First-principles data

When Sc2FeCuCo4C2 (I4/mmm, no. 139) (at p = 8 GPa) is calculated with GGA-PBEsol, the density of states N(E) averaged over approximately EF ± 0.2 eV is 0.567 states/eV per atom.
When ScAgGa (P-6m2, no. 187) (uniaxial [1-100] strain of +1.5%, laterally clamped) is calculated with GGA-PBEsol, the density of states N(E) averaged over approximately EF ± 0.2 eV is 0.731 states/eV per atom, the average band velocity magnitude at EF is 4.313 10⁵ m/s, the strain energy per atom is 2.548 meV/atom and the longitudinal stress in uniaxial tension (+) or compression (−) is 2.839 GPa.